First-principles data

DFT-r2SCAN predicts that tetragonal (P42/nmc) Hf0.5Zr0.5O2 with Ge on 6.25% of the cation sites (clamped to the polar phase's (111) plane at +3% biaxial strain, in its own lowest orientation, one quasi-random Hf15Zr15Ge2O64 cell) (remark: the same calculation in r2SCAN+rVV10 missed its lab check; the tetragonal cell is distorted, and is tetragonal only on average) has a total energy referenced to the monoclinic film of 9.4 meV per formula unit.
r²SCAN+rVV10 gives P42/nmc tetragonal Hf0.5Zr0.5O2 containing 6.25% silicon on the metal sites (polar-phase (111) in-plane lattice, ε∥ = +1%, this phase in its lowest-energy epitaxial orientation, single quasirandom Hf15Zr15Si2O64 supercell) (remark: this method missed its lab check; the monoclinic phase is strongly distorted; the tetragonal cell is distorted, and is tetragonal only on average) a total energy referenced to the monoclinic film of -67.2 meV per formula unit.
r²SCAN+rVV10 predicts that antipolar orthorhombic (Pbca) ZrO2 with Si on 6.25% of the cation sites (clamped to the polar phase's (001) plane at +1% biaxial strain, in its own lowest orientation, one quasi-random Zr30Si2O64 cell) (remark: not checked against measurements) has a total energy referenced to the monoclinic film of 70.8 meV per formula unit.